Simulation summary

| Formula | Symmetry | Functional | Remark | Formation energy [eV/atom] |
|---|---|---|---|---|
| 2H-GaAgO2 | - | r2SCAN | - | -1.45 |
| Pd8Te | I4/mmm | PET-OMat-S (machine-learned potential) | - | -0.14 |
| tetragonal PtScLaSi2 | I-4m2 | r2SCAN | - | -1.07 |
| orthorhombic Ga3Mo3Nb3TiSc2 | Cmm2 | LDA | doubtful: it includes the strain energy of another functional's geometry | -0.28 |
| orthorhombic Al2NP | Pmn21 | r2SCAN | - | -0.89 |
| InGa4As5 | R3m | PBEsol | - | -0.27 |
| monoclinic AlV | P21/m | r2SCAN | - | -0.29 |
| orthorhombic Au5Cr | Pmmm | MS0 | - | -0.07 |
| Mg2HgZnTe4 | R3m | LDA | - | -0.53 |
| SnC2N2Se2 | P-1 | rVV10 | - | 0.19 |
| orthorhombic NiCoSi2 | Pmn21 | MS-PBEl | doubtful: it includes the strain energy of another functional's geometry | -0.47 |
| hexagonal Cd5Pt | P-62m | PBEsol | - | -0.13 |
| rhombohedral Al4BN5 | R3m | TM | doubtful: it includes the strain energy of another functional's geometry | -1.19 |
| Ti6In2O | Fm-3m | r2SCAN | - | -0.83 |
| trigonal Cu2TeF6 | P-31m | r2SCAN | - | -1.63 |
| YAgSe2 | P2/m | PBEsol | - | -1.20 |
| monoclinic Sn2TeS2 | C2/m | rVV10 | - | -0.40 |
| ZrTiPt | I4mm | PET-OMat-S (machine-learned potential) | - | -0.68 |
| trigonal Ce2N2Se | P-3m1 | RPA@r2SCAN | - | -1.79 |
| monoclinic AlZn3 | C2/m | SevenNet-0 (machine-learned potential) | - | 0.01 |
| rhombohedral Au3Sc4 | R-3m | HSE06 | doubtful: it includes the strain energy of another functional's geometry | -0.67 |
| monoclinic Ga2AlInPSb3 | Cm | PET-OMat-S (machine-learned potential) | - | -0.16 |
| monoclinic ScClIBr | C2 | PET-MAD-S 1.6+D3(BJ) (machine-learned potential) | - | -2.13 |
| monoclinic Ga3AlN2PAs | Cm | PBEsol | - | -0.31 |